Si$_2$N$_2$O, O PKA, sinoite-type, c < b < a setting, 2-coordinated by Si, 200-atom cell, T = 0 K, PKA aimed ~3° off a bond axis, towards the bonded neighbour, 3° from the closest bond direction, 84° from c, passing 0.1 Å from the Si atom 1.6 Å ahead / r2SCAN molecular dynamics / maximum PKA displacement at a recoil energy of 35.7 eV 2.45 Å / maximum PKA displacement at a recoil energy of 42.8 eV 2.98 Å
N in-diffusion at the ferromagnetic Ni(111) surface, 2.1 N/nm², most stable surface site → most stable subsurface site within the top 2.15 Å / RPBE + harmonic transition-state theory on rescaled rev-vdW-DF2 geometries and vibrations (remark: the same calculation in rev-vdW-DF2 missed its lab check) / log₁₀[k(200 °C)/s⁻¹] 0.1 / log₁₀[k(300 °C)/s⁻¹] 2.3 / log₁₀[k(400 °C)/s⁻¹] 3.9
C interstitial near the amorphous Al$_2$O$_3$/amorphous InGaZn$_4$O$_7$ interface, 5.7 Å into the amorphous InGaZn4O7 from interface 2, bonded to 3 O at charge +4, bonded to 1 In + 2 O at charge +2 / r2SCAN (remark: one site in one model; shallow levels aren't counted; includes a wider rearrangement of the stack; its depth differs with its charge) / most stable charge state over the full E$_F$ range of the a-InGaZn$_4$O$_7$ bandgap 4 e
the product complex of the gas-phase silylation Co(CH2CHCH2)(CO)3 + SiHCl3 → Co(SiCl3)(CO)3 + CH3CHCH2, singlet / ωB97X-D3(BJ) / length of the Co–C bond that is cleaved in the reaction 2.11 Å / Co–C Mayer BO (bond cleaved in the reaction) 1.14 / length of the H–Si bond that is cleaved in the reaction 4.28 Å / H–Si Mayer BO (bond cleaved in the reaction) 0.00 / Co–Si separation for the bond created by the reaction 2.24 Å / Mayer bond order (MBO) of the Co–Si bond created during the reaction 0.87
interfacial Ge dangling bond (Si₂Ge back-bonds) at SiO$_2$ on unstrained Si$_{0.5}$Ge$_{0.5}$(001), 0.5 Å into the Si0.5Ge0.5 from interface 2, total charge 0, reaction: Ge-H → bare Ge + H in a nearby bond / r2SCAN (remark: one path at one site in one model; more than one step, with one saddle converged; the products have a lower arrangement; only H's modes are counted; the same calculation in HSE06 missed its lab check) / ZPE(TS) − ZPE(initial state), H isotope -0.059 eV / ZPE correction to the forward barrier (D) -0.042 eV / ΔE$_{ZPE}$,rev (H) -0.033 eV / ZPE(transition state) − ZPE(final state) for deuterium -0.024 eV / ZPE(final state) − ZPE(initial state), H isotope -0.026 eV / reaction ZPE change, products minus reactants, with D -0.018 eV
Cu(111) (clean surface), C atom (bonded to 2 C and Si) of intact adsorbed SiPh(OMe)3, adsorbed at a surface density of 0.67 × 10¹⁴ per cm² / r2SCAN on r2SCAN+rVV10 geometries / initial-state Bader charge of C (no core hole) -0.71 e / Bader charge of C with the core hole (hole charge included) -1.58 e / extra electrons in the adsorbate's Bader volumes with the core hole relative to the ground state (overestimate of charge transfer) 0.79
fluorinated monoclinic ZrO2(001), with 7.5 bridging F per nm², after replacing 0.9 O per nm² by 2 F each, 1.07 nm² cell / r2SCAN+rVV10 (remark: a rebuilt layer, which a real surface needn't reach) / mean atoms-in-molecules (AIM) charge by Bader partitioning for added F with Zr coordination number 1 -0.68 e / mean F-Zr bond length for added F bonded to 1 Zr 1.905 Å
decomposition of chemisorbed or physisorbed CH$_3$NC(CH$_3$)NCH$_2$ to surface-bound CH$_3$NC(CH$_3$)NCH and H on Al/Ru-terminated RuAl(110) / r2SCAN+rVV10//rev-vdW-DF2 (remark: the same calculation in rev-vdW-DF2 missed its lab check; the slab's lower magnetic state isn't used) / transition-state energy relative to the adsorbed reactant 0.06 eV / apparent activation barrier, referenced to the gas-phase reactant -3.46 eV
C$_2$H$_2$(ad) → CHC(ad) + H(ad) on Al/Ir-terminated IrAl(110) precovered with 15.6 × 10¹⁴ Al atoms/cm², 1.02 nm² surface supercell / harmonic transition-state theory on optB88-vdW//rev-vdW-DF2 (remark: the same calculation in rev-vdW-DF2 missed its lab check on clean surfaces' barriers) / decadic logarithm of the forward rate coefficient in s⁻¹ at 200 °C -4.3 / decadic logarithm of the forward rate coefficient in s⁻¹ at 300 °C -1.2 / decadic logarithm of the forward rate coefficient in s⁻¹ at 400 °C 0.9 / log10 k$_b$ (s⁻¹ per site, unit coverages) at 300 °C 5.3 / log10 of the reaction probability per incident gas molecule at 300 °C -0.2
alpha-Al2O3 (R-3c), Ca on Al's site next to a vacancy of O, charge 0, spin 1/2, about C1 symmetry, nucleus: O with 4 Al at 1.91 to 1.97 Å, 4.22 Å from the atom with the most spin / DD-PBE0 on HSE06 geometries / isotropic hyperfine interaction with the oxygen-17 nucleus -27.2 MHz / anisotropic part b of the ¹⁷O hyperfine interaction (A∥ = a$_{iso}$ + 2b) -4.29 MHz / e²qQ/h for ¹⁷O 2.89 MHz / integrated spin magnetization in the atom's Voronoi volume 0.033 electrons
tetragonal TiTaN$_2$ (I4$_1$/amd), neutral V$_{\mathrm{Ti}}$, μ_Ti taken from the elemental phase / PBEsol on rescaled r2SCAN geometries (remark: not checked against measurements; the real crystal is probably full of vacancies, unlike this ideal one) / ΔE$_f$ 2.03 eV
gas-phase oxidative addition Ru(Me-amd)2(CO) + SiH2Cl2 → Ru(Me-amd)2(SiH2Cl)Cl(CO), Me-amd: N,N'-dimethylacetamidinate / transition-state theory with Eckart tunneling on r2SCAN-D4//ωB97X-D3(BJ) (remark: the same calculation in ωB97M-V missed its lab check on rates; overstated, as the saddle lies below the reactants; may be far slower at low pressure; the pair may be trapped as a complex) / decadic logarithm of the reaction rate constant in cm³ per molecule per second at 100 °C in the high-pressure limit -14.6 / decadic logarithm of the reaction rate constant in cm³ per molecule per second at 200 °C in the high-pressure limit -15.0 / decadic logarithm of the reaction rate constant in cm³ per molecule per second at 300 °C in the high-pressure limit -15.2 / decadic logarithm of the reaction rate constant in cm³ per molecule per second at 400 °C in the high-pressure limit -15.3
N$_2$H$_4$* → NH$_2$NH* + H* on acac-precovered Mo(110) (2.3 acac/nm²), 1.75 nm² cell, acac: acetylacetonate / harmonic transition-state theory on RPBE//rev-vdW-DF2 (remark: the layer has a lower arrangement that the search missed) / decadic logarithm of the forward rate coefficient in s⁻¹ at 200 °C 4.5 / decadic logarithm of the forward rate coefficient in s⁻¹ at 300 °C 6.1 / decadic logarithm of the forward rate coefficient in s⁻¹ at 400 °C 7.2 / log10 k$_b$ (s⁻¹ per site, unit coverages) at 300 °C -1.2
SnO$_2$(110) (rutile, fluorinated, F coverage 9.3 nm⁻²), ligand transfer F* + AlCl2(CH3) → Cl* + AlFCl(CH3), which hands Cl to a top Sn atom (originally bonded to 5 O and 1 F), surface unit cell of 1.29 nm² / r2SCAN+rVV10 (remark: this method missed its lab check on barriers; a lower path may exist; sensitive to the slab's thickness) / intrinsic activation energy (relative to the adsorbed reactant) 0.21 eV / transition-state energy relative to the separated reactants -1.18 eV / E$_a$,rev (from the adsorbed products) 0.59 eV
La$_2$Si$_2$O$_7$ (amorphous), reaction La-O + CH3OH → La-OCH3 + H-O of one molecule with one La-O bond, attack at La 6-fold coordinated by O, leaving O 3-fold coordinated by La at 127° and 138° to the reacting bond, one 2.16 Å bond chosen for low TS and product energies / PBE0-D3(BJ) on r2SCAN+rVV10 geometries (remark: barely checked against measurements; a learned potential made the glass; other bonds change too; probably about 0.2 eV too low, to judge by coupled cluster on molecules; the search is unsure in glasses with a metal; the attacked bond doesn't fully break; the starting state may be no true minimum) / barrier height from the molecule's lowest-energy configuration adjacent to the bond 0.85 eV
the reaction SiF3N(CH3)2* → SiF2N(CH3)2* + F* on Ni/Si-terminated NiSi(010) (axes b < a < c) / harmonic transition-state theory on r2SCAN+rVV10//rev-vdW-DF2 (remark: the same calculation in rev-vdW-DF2 missed its lab check on barriers) / decadic logarithm of the forward rate coefficient in s⁻¹ at 200 °C 7.7 / decadic logarithm of the forward rate coefficient in s⁻¹ at 300 °C 8.4 / decadic logarithm of the forward rate coefficient in s⁻¹ at 400 °C 8.9 / log10 k$_b$ (s⁻¹ per site, unit coverages) at 300 °C -1.9 / log10 of the reaction probability per incident gas molecule at 300 °C -2.8
α-cristobalite SiO$_2$(101) surface with 4.9 NH$_2$ groups per nm², etch step (*O)3Si(OH) + H2O(g) → (*O)2Si(OH)2 + *OH (H2O breaking the Si-O back bond, with a neighbouring group of the surface as the proton's relay), 1.63 nm² supercell / r2SCAN+rVV10 (remark: the surface is metastable, as it has a lower form; charges from the smooth valence density) / total Bader charge of the gas-derived atoms in the adsorbed product state -0.38 e
cubic Sc$_2$O$_3$, Al$_{\mathrm{Sc}}$, on Sc bonded to 6 O at 2.12 Å on average, magnetization 1 μB per cell at charge +1 and 0 μB per cell at charge 0, not the lowest-energy form at charge +1 / HSE06 + one-dimensional multiphonon theory (remark: from an extrapolated curve; such values missed their lab check badly, and real capture can be far faster) / σ$_p$ (direct multiphonon, 300 K, q = 0) 2.4e-16 cm² / σ$_p$ (direct multiphonon, 150 K, q = 0) 8.5e-17 cm² / σ$_p$ (direct multiphonon, 450 K, q = 0) 5.2e-16 cm² / direct multiphonon rate coefficient for hole capture at T = 300 K into the defect with initial charge q = 0 1.1e-09 cm³/s / E$_a$ of the hole-capture cross-section σ$_p$(T) around 300 K (initial charge state q = 0) 0.05 eV
[PtCl(OH)$_3$]2− in water, sq. planar, 2S + 1 = 1 / B3LYP-D4/C-PCM with no outer waters / r(O–H) for the most positive H 0.969 Å / vibrational zero-point energy 103.3 kJ mol⁻¹ / platinum coordination number (CN) 4
a-InZnO (In:Zn = 1:5), O atom (bonded to 1 In and 3 Zn; 3.72 Å from the defect) at an O vacancy (charge +2; the missing O was bonded to 4 Zn; nearest metals Zn at 1.9 Å, Zn at 2.0 Å, Zn at 2.1 Å, Zn at 2.9 Å and Zn at 3.3 Å) / r2SCAN (remark: such values missed their lab check; a learned potential made the glass) / ¹⁷O quadrupole coupling C_Q (eQV_zz/h) 1.25 MHz / quadrupolar asymmetry parameter η$_Q$ 0.70
bixbyite In2O3 (Ia-3), N on O's site next to Ti on In's site, charge +1, spin 1/2, on the In site with 6 O at a mean 2.19 Å, about C1 symmetry, nucleus: Ti with 5 O at 1.90 to 2.19 Å and 1 N at 2.02 Å, part of the defect, 2.02 Å from the atom with the most spin / r2SCAN on HSE06 geometries (remark: this charge is never the stable one) / integrated spin magnetization in the atom's Voronoi volume -0.029 electrons
monoclinic HfO$_2$ (P2$_1$/c), F$_{\mathrm{O}}$–Y$_{\mathrm{Hf}}$ center, charge +1, spin 1/2, on the O site with 3 Hf at a mean 2.08 Å, about C1 symmetry, nucleus: Y with 6 O at 2.15 to 2.40 Å and 1 F at 2.23 Å, part of the defect, 2.4 Å from the atom with the most spin / r2SCAN on HSE06 geometries / integrated spin magnetization in the atom's Voronoi volume 0.000 electrons
(10$\bar{1}$0) surface of fluorinated wurtzite-type ZnO, 11.9 F atoms/nm², ligand transfer F* + B(NMe2)3 → NMe2* + BF(NMe2)2, which hands NMe2 to a top Zn atom (originally bonded to 4 F and 1 O), surface unit cell of 1.34 nm² / r2SCAN+rVV10 (remark: this method missed its lab check on barriers; other bonds change too; the path was followed in a higher electronic state; the product has a lower form; the surface is metastable, as it has a lower form) / overall activation energy with desorption included, taken as the largest climb from any state to a later one 1.21 eV
SiHCl$_3$ at Ni-terminated Ni$_2$Si(100) (δ phase, b < a < c axis convention) precovered by 5.7 Cl per nm², 1.05 nm² surface supercell / rev-vdW-DF2 (remark: this method missed its lab check on clean surfaces; an adsorbed state may be short-lived; it may split as it lands) / coverage-induced change in adsorption energy from the clean surface (positive if weaker) 0.65 eV
(0001)-oriented wurtzite ZnO between shorted (111)-oriented silver electrodes, single-domain film of 8 cation layers, sharp interfaces, fcc Ag electrodes strained to the film lattice, layer 1 at the interface P points away from / r2SCAN+rVV10 (remark: not checked against measurements) / mean net Bader charge on the cations of cation layer 1 1.25 e / mean net Bader charge on the cations of cation layer 2 1.27 e / mean net Bader charge on the cations of cation layer 3 1.27 e / mean net Bader charge on the cations of cation layer 4 1.27 e / mean net Bader charge on the cations of cation layer 5 1.27 e / mean net Bader charge on the cations of cation layer 6 1.27 e
interstitial O near the interface of HfO2/SiO2 on Si(110), 1.1 Å into the amorphous HfO2 from interface 3, the second interface of SiO2 with HfO2, bonded to 3 Hf + 1 O at charge 0, bonded to 2 Hf at charge -2 / r2SCAN (remark: one site in one model; shallow levels aren't counted; its depth differs with its charge) / q for all E$_F$ within the Si band gap -2 e
chlorine-on-oxygen substitutional defect in amorphous indium-gallium-zinc oxide (In:Ga:Zn molar ratio of 10:1:1), avg. over sites / HISS (remark: a learned potential made the glass; not checked against measurements; a lower hop is often missed; one hop doesn't show how mobile it is) / lowest single-hop migration barrier of Cl, charge +1 1.58 eV
cubic Y$_2$O$_3$ (Ia$\bar{3}$), Al$_{\mathrm{Y}}$–Ge$_{\mathrm{Y}}$ center, lowest formation energy configuration for each q / HSE06 (remark: not checked against measurements) / algebraically smallest eigenvalue of P$_{ij}$, the elastic dipole tensor, in the +1 charge state with E$_F$ at the valence-band edge (positive if the crystal expands) -28.2 eV / intermediate principal component of the defect elastic dipole in charge state +1, Fermi energy at the valence-band maximum, positive for a defect that expands the host -22.8 eV / most positive principal value of the elastic dipole tensor for charge state +1, Fermi level pinned at the VBM (positive for an expansive defect) -13.1 eV
amorphous In-Ga-Zn-O (In:Ga:Zn = 1:1:4), O atom (bonded to 1 Ga and 3 Zn; 2.54 Å from the defect) at interstitial H (charge -1; as H on metal; nearest metals Zn at 1.6 Å, Zn at 1.8 Å, Zn at 2.7 Å, Zn at 3.0 Å and Ga at 3.1 Å) / r2SCAN (remark: not checked against measurements; a learned potential made the glass; usually not the lowest form at this charge; without the cell's charged background, about 0.2 eV higher per unit of positive charge; with the core hole its sign may differ) / initial-state oxygen 1s core-electron binding energy minus its mean value in the film without defects -0.13 eV / O 1s binding energy shift in the initial-state approximation, relative to the same atom without the defect -0.04 eV
reaction H2* → 2 H* on Al/Rh-terminated RhAl(110) precovered with 15.8 Al per nm², 1.01 nm² surface supercell / r2SCAN+rVV10//rev-vdW-DF2 (remark: not checked against measurements; the surface itself rearranges) / reaction energy with each species adsorbed separately 0.03 eV
H elimination from adsorbed cyclo[CH(SiH$_3$)CHCHCHCH] to adsorbed cyclo[CH(SiH$_2$)CHCHCHCH] plus adsorbed H on the Si-terminated Mo$_5$Si$_3$(110) surface / harmonic transition-state theory on RPBE//rev-vdW-DF2 (remark: it probably has a faster way to split; no saddle was found on the path) / decadic logarithm of the forward rate coefficient in s⁻¹ at 200 °C 11.3 / decadic logarithm of the forward rate coefficient in s⁻¹ at 300 °C 11.7 / decadic logarithm of the forward rate coefficient in s⁻¹ at 400 °C 12.0 / log10 k$_b$ (s⁻¹ per site, unit coverages) at 300 °C 4.1 / log10 of the reaction probability per incident gas molecule at 300 °C -4.5
cubic PtAl$_2$ (Fm$\bar{3}$m), Cu$_{\mathrm{Al}}$ / r2SCAN (remark: not checked against measurements) / solution energy of Cu relative to bulk Cu and bulk Al 1.45 eV